With harmonic transition-state theory on optB88-vdW//rev-vdW-DF2, we obtain for AlBr<sub>2</sub>(a) → AlBr(a) + Br(a) on the Mo(110) facet (remark: the same calculation in rev-vdW-DF2 missed its lab check on barriers; no saddle, as the path falls straight to the products) a log10 of the forward rate constant in s⁻¹ (200 °C) of 12.4, a log10 of the forward rate constant in s⁻¹ (300 °C) of 12.4, a log10 of the forward rate constant in s⁻¹ (400 °C) of 12.4 and a log10 of the backward rate constant in s⁻¹ (300 °C, per site at unit coverages) of 6.1. With harmonic transition-state theory on rev-vdW-DF2, we obtain for the dissociation of adsorbed HCOOH into COOH* and H* on Ru(10-15) bearing 1.2 2,3-dimethyl-1,3-butadiene per nm² (1.69 nm² cell, dmbd: 2,3-dimethylbutadiene) (remark: this method missed its lab check on clean surfaces' barriers; an adsorbed state may be short-lived) a log10 of the forward rate constant in s⁻¹ (200 °C) of 8.6, a log10 of the forward rate constant in s⁻¹ (300 °C) of 9.4 and a log10 of the forward rate constant in s⁻¹ (400 °C) of 9.9. Calculations on cyclo[C(O)CCH<sub>2</sub>CHCCCH<sub>2</sub>CH<sub>2</sub>]* + * → cyclo[CCCH<sub>2</sub>CH<sub>2</sub>CCCH<sub>2</sub>CH]* + O* over Ir(100) with harmonic transition-state theory on rev-vdW-DF2 (remark: this method missed its lab check on barriers) yield a log10 of the forward rate constant in s⁻¹ (200 °C) of -0.7, a log10 of the forward rate constant in s⁻¹ (300 °C) of 1.8, a log10 of the forward rate constant in s⁻¹ (400 °C) of 3.5 and a log10 of the backward rate constant in s⁻¹ (300 °C, per site at unit coverages) of 2.0. Calculations on the reaction AlH3(N(CH3)3)* → AlH3* + N(CH3)3* on Al/Cu-terminated θ-CuAl2(101) with harmonic transition-state theory on RPBE//rev-vdW-DF2 (remark: a bond is so stretched that an adsorbate may be little more than its pieces; the barrier may be far too high, as the path may not begin at the reactant's lowest pose; it probably has a faster way to split) yield a log10 of the forward rate constant in s⁻¹ (200 °C) of 8.5, a log10 of the forward rate constant in s⁻¹ (300 °C) of 9.4 and a log10 of the forward rate constant in s⁻¹ (400 °C) of 10.0. With harmonic transition-state theory on optB88-vdW//rev-vdW-DF2, we obtain for the reaction of adsorbed H<sub>2</sub>O with adsorbed O to form 2 adsorbed OH on aluminum-terminated NiAl(100) (remark: the same calculation in rev-vdW-DF2 missed its lab check on barriers; no saddle, as the path falls straight to the products) a log10 of the forward rate constant in s⁻¹ (200 °C, per site at unit coverages) of 12.4, a log10 of the forward rate constant in s⁻¹ (300 °C, per site at unit coverages) of 12.5, a log10 of the forward rate constant in s⁻¹ (400 °C, per site at unit coverages) of 12.6 and a log10 of the backward rate constant in s⁻¹ (300 °C, per site at unit coverages) of 3.7. Calculations on the reaction Mo(C6H6)2* → Mo(C6H6)* + C6H6* on Si-terminated tetragonal MoSi2(112) precovered with 1.2 C6H6 per nm² (1.65 nm² cell) with harmonic transition-state theory on RPBE//rev-vdW-DF2 (remark: an adsorbed state may be short-lived; the path may rise further; only an estimate, as no saddle converged; may be too fast, as any rise to the separated fragments isn't counted; the reactant is unbound in this method, so this means little) yield a log10 of the forward rate constant in s⁻¹ (200 °C) of 10.2, a log10 of the forward rate constant in s⁻¹ (300 °C) of 10.5 and a log10 of the forward rate constant in s⁻¹ (400 °C) of 10.7. With harmonic transition-state theory on r²SCAN+rVV10//rev-vdW-DF2, we obtain for Rh(acac)(CO)<sub>2</sub>* → Rh(CO)<sub>2</sub>* + acac* on Rh(111)/CH<sub>3</sub> (6.4 CH<sub>3</sub> per nm²) (1.57 nm² cell, acac: acetylacetonate) (remark: the same calculation in rev-vdW-DF2 missed its lab check on clean surfaces' barriers; DFT didn't follow the whole path; the slab's lower magnetic state isn't used; may be too fast, as any rise to the separated fragments isn't counted) a log10 of the forward rate constant in s⁻¹ (200 °C) of -16.1, a log10 of the forward rate constant in s⁻¹ (300 °C) of -11.3 and a log10 of the forward rate constant in s⁻¹ (400 °C) of -8.0. With harmonic transition-state theory on r²SCAN+rVV10//rev-vdW-DF2, we obtain for the reaction Ru(Me-amd)2(CO)2* → Ru(CH3NC(CH3)NCH2)(Me-amd)(CO)2* + H* on Al-terminated RuAl(100) precovered with 1.9 CH3CH(CH2)CH3 per nm² (1.61 nm² cell, Me-amd: N,N'-dimethylacetamidinate) (remark: the same calculation in rev-vdW-DF2 missed its lab check on clean surfaces' barriers; may be too fast, as any rise to the separated fragments isn't counted) a log10 of the forward rate constant in s⁻¹ (200 °C) of 1.0, a log10 of the forward rate constant in s⁻¹ (300 °C) of 3.0 and a log10 of the forward rate constant in s⁻¹ (400 °C) of 4.4. With harmonic transition-state theory on optB88-vdW//rev-vdW-DF2, we obtain for the reaction Si2H6* → SiH3SiH2* + H* on Si-terminated CoSi2(111) precovered with 2.7 Me-amd per nm² (1.49 nm² cell, Me-amd: N,N'-dimethylacetamidinate) (remark: the same calculation in rev-vdW-DF2 missed its lab check on clean surfaces' barriers; the layer has a lower arrangement that the search missed) a log10 of the forward rate constant in s⁻¹ (200 °C) of 2.1, a log10 of the forward rate constant in s⁻¹ (300 °C) of 3.7, a log10 of the forward rate constant in s⁻¹ (400 °C) of 4.9 and a log10 of the reaction probability per collision from the gas (300 °C, if the layer doesn't block it) of -3.6. With harmonic transition-state theory on r²SCAN+rVV10//rev-vdW-DF2, we obtain for the reaction Ni(iPr-amd)2* → Ni(iPr-amd)* + iPr-amd* on Ni/Si-terminated NiSi(111) precovered with 3.9 CH3 per nm² (1.54 nm² cell, iPr-amd: N,N'-diisopropylacetamidinate) (remark: the same calculation in rev-vdW-DF2 missed its lab check on clean surfaces' barriers; an adsorbed state may be short-lived; the surface itself rearranges; the layer rearranges into a higher form than its reference, and a lower one may exist; a lower path may have been missed; may be too fast, as any rise to the separated fragments isn't counted) a log10 of the forward rate constant in s⁻¹ (200 °C) of 5.3, a log10 of the forward rate constant in s⁻¹ (300 °C) of 5.8 and a log10 of the forward rate constant in s⁻¹ (400 °C) of 6.0. Calculations on the reaction Hf(HN(CH3)2)(N(CH3)2)2(NH2)(Cp)* → Hf(N(CH3)2)2(NH2)(Cp)* + HN(CH3)2* on Hf/N-terminated HfN(100) with harmonic transition-state theory on rev-vdW-DF2 (remark: this method missed its lab check on barriers; only an estimate, as no saddle converged) yield a log10 of the forward rate constant in s⁻¹ (200 °C) of 11.4, a log10 of the forward rate constant in s⁻¹ (300 °C) of 11.9, a log10 of the forward rate constant in s⁻¹ (400 °C) of 12.2 and a log10 of the backward rate constant in s⁻¹ (300 °C, per site at unit coverages) of 4.4. With harmonic transition-state theory on RPBE//rev-vdW-DF2, we obtain for the reaction SiH3N(CH3)2* → N(CH3)2* + SiH3* on Ru/Si-terminated CsCl-type RuSi(110) precovered with 6.2 CO per nm² (0.97 nm² cell) (remark: the surface itself rearranges; an adsorbed state may be short-lived; no saddle was found on the path; may be too fast, as any rise to the separated fragments isn't counted; the reactant is unbound in this method, so this means little) a log10 of the forward rate constant in s⁻¹ (200 °C) of 6.6, a log10 of the forward rate constant in s⁻¹ (300 °C) of 7.9 and a log10 of the forward rate constant in s⁻¹ (400 °C) of 8.9. With harmonic transition-state theory on RPBE//rev-vdW-DF2, we obtain for CH<sub>3</sub>CCH<sub>2</sub>(ads) → CH<sub>2</sub>CCH<sub>2</sub>(ads) + H(ads) on Al/Cu-terminated η2-CuAl(001) in the b < c < a axis setting a log10 of the forward rate constant in s⁻¹ (200 °C) of 4.9, a log10 of the forward rate constant in s⁻¹ (300 °C) of 6.2, a log10 of the forward rate constant in s⁻¹ (400 °C) of 7.1 and a log10 of the backward rate constant in s⁻¹ (300 °C, per site at unit coverages) of 3.7. With harmonic transition-state theory on r²SCAN+rVV10//rev-vdW-DF2, we obtain for the surface reaction AlCl4* → AlCl3* + Cl* on aluminum-terminated D023-ZrAl3(110) (remark: the same calculation in rev-vdW-DF2 missed its lab check on barriers; no saddle was found on the path) a log10 of the forward rate constant in s⁻¹ (200 °C) of 13.0, a log10 of the forward rate constant in s⁻¹ (300 °C) of 13.1, a log10 of the forward rate constant in s⁻¹ (400 °C) of 13.1 and a log10 of the backward rate constant in s⁻¹ (300 °C, per site at unit coverages) of 8.7.